DFT results

We ran r2SCAN+rVV10 on Ba2TeCl3 [I4/mmm] and found that its density ρ is 4.09 g/cm³, its energy relative to competing phases is 73 meV atom⁻¹, its cohesion energy is 4.37 eV atom⁻¹ and its electronic DOS g(EF) is 0.10 per eV per atom.
When TiCoSi [Pnma] is calculated with r²SCAN, the density ρ is 5.80 g/cm³, the energy relative to competing phases is -40 meV atom⁻¹, the cohesion energy is 5.46 eV atom⁻¹ and the electronic DOS g(EF) is 0.45 per eV per atom.